DFT results

[DFT (r2SCAN)] interstitial H in amorphous In-Zn oxide (In:Zn = 1:2), 156-atom sample no. 3, Fermi level at the conduction band minimum, against ½H2 (remark: a learned potential made the glass; the activation energy is too high, to judge by measurements): sum of the lowest formation energy and the long-range migration barrier, charge +1 = -0.06 eV
[DD-PBE0] H interstitial defect in amorphous In₂O₃, 180-atom sample no. 5, Fermi level at the conduction band minimum, against ½H2 (remark: a learned potential made the glass; the activation energy is too high, to judge by measurements): sum of the lowest formation energy and the long-range migration barrier, charge +1 = -0.03 eV
[HSE06 (relaxed in HSE06)] O-vacancy defect in a-In-Ga-Zn-O of metal composition In:Ga:Zn = 3:1:1 (atomic), 168-atom sample no. 1, Fermi level at the conduction band minimum, against ½O2 (remark: a learned potential made the glass; not checked against measurements): sum of the lowest formation energy and the long-range migration barrier, charge +2 = 3.24 eV
[DD-PBE0] an O vacancy in amorphous InGaZnO4 of low density (5.53 g/cm³), 168-atom sample no. 8, Fermi level at the conduction band minimum, against ½O2 (remark: a learned potential made the glass; not checked against measurements): sum of the lowest formation energy and the long-range migration barrier, charge +2 = 5.03 eV